| formula | case | functional | remark | result |
|---|---|---|---|---|
| O_i defect in amorphous In-Ga-Zn oxide, cation ratio In:Ga:Zn = 5:1:3 | average over sites | DD-PBE0 | a learned potential made the glass; not checked against measurements; it may sooner change its charge at most sites; a lower hop is often missed | lowest single-hop barrier (charge -2, the spare oxide ion moves on) 0.99 eV; lowest single-hop barrier (charge 0, the O-O bond passes to another pair of O) 1.46 eV |
| Cl dopant at the O site of amorphous In-Zn-O with cation ratio In:Zn = 2:1 | average over sites | HSE06 (relaxed in HSE06) | a learned potential made the glass; not checked against measurements; only 4 of 8 sites gave a value; a lower hop is often missed; one hop doesn't show how mobile it is; the sites that gave a value needn't be typical | lowest E<sub>m</sub> for one Cl hop, q = +1 1.57 eV |
| O-site vacancy in 5:1 Ga:Zn amorphous oxide (cation atomic ratio) | mean value for 17 oxygen sites, each 3-fold coordinated by gallium | HSE06 | a learned potential made the glass; not checked against measurements | minimum single-hop barrier for vacancy migration, q = +2 0.60 eV |
| V_O defect in amorphous In-Mg-Zn oxide, In/Mg/Zn = 3/1/2 | average over sites | r2SCAN | a learned potential made the glass; not checked against measurements | minimum single-hop barrier for vacancy migration, q = +2 0.74 eV |